Simulation summary

Compound & Space group & System & Functional & Remark & Result \\
\hline
Sc8Se & P-62m & neutral Sc interstitial, 27-atom cell, Se-rich & TPSS & doubtful: it includes the strain energy of another functional's geometry & ΔE$_f$ 3.2 eV \\
Ag$_3$AsO$_4$ & P$\bar{4}$3n, cubic & W$_{As}$, 1 in 4 & r2SCAN+SOC & - & density of states N(E) averaged over approximately E$_F$ ± 0.4 eV 0.052 states/eV per atom \\
CoAl5 & P-3m1 & Ga substituting for Al (site 2 of 3), 1 in 20 & rVV10 & - & density of states N(E) averaged over approximately E$_F$ ± 0.4 eV 0.524 states/eV per atom; spin polarization near E$_F$ -16.01 %; net spin magnetisation per cell 2.354 μ_B; maximum spin magnetic moment on a single atom 0.651 μ_B \\
Rh-Sn compound Rh$_3$Sn & Pm$\bar{3}$m, cubic & (1 1 1) surface plane, 11.3 Å film & GGA-PBEsol & - & density of states N(E) averaged over approximately E$_F$ ± 0.2 eV 1.128 states/eV per atom \\
Ba2SrIn2As3P & Cm & - & r2SCAN meta-GGA & - & V/N 30 A^3/atom \\
La2ZnN2 & I4/mmm & P substituting for N, 1 in 10 & SOGGA & - & density of states N(E) averaged over approximately E$_F$ ± 0.4 eV 0.347 states/eV per atom \\
InGaBi2 & I-42d & - & PET-MAD-S 1.6 (machine-learned potential) & - & G$_{VRH}$ 20.21 GPa; polycrystalline Young's modulus (Hill) 51.18 GPa; c$_{11}$ 54.02 GPa; c$_{12}$ 28.17 GPa; c$_{13}$ 27.23 GPa; c$_{33}$ 55.02 GPa \\
CrGe & - & (10-10) film, about 12 Å thick & HSE06 hybrid DFT & - & theoretical energy gap 0.0 eV \\